Calculated properties

RPBE on r2SCAN geometries run on lithium in place of an tantalum atom in amorphous Ta₅₀N₃₂O₁₈, mean of the per-site values (remark: not checked against measurements; a learned potential made the glass; other atoms move most in some hops; sites were chosen for an easy hop of the host's atom) finished: jump barrier into an adjacent tantalum vacancy = 0.23 eV
PBEsol on r2SCAN geometries run on phosphorus in place of an tantalum atom in amorphous Ta₅₀C₂₅N₂₅, mean of the per-site values (remark: not checked against measurements; a learned potential made the glass; sites were chosen for an easy hop of the host's atom) finished: jump barrier into an adjacent tantalum vacancy = 0.83 eV